First-principles data

Crystal; Case; Method; Remark; Charge state with minimum formation energy at the Al0.25Ga0.75N VBM [e]; Stable defect charge state at EF = EC of Al0.25Ga0.75N [e]
an N dangling bond (backed by two Si and one Ga) with Se in place of the N near the interface of Si3N4 on the polar faces of Al0.25Ga0.75N; 1.4 Å into the amorphous Si3N4 from interface 1, the metal face, (0001), of Al0.25Ga0.75N against Si3N4; r²SCAN; "one site in one model; shallow levels aren't counted; the carrier is trapped on other atoms nearby"; 1; 0.00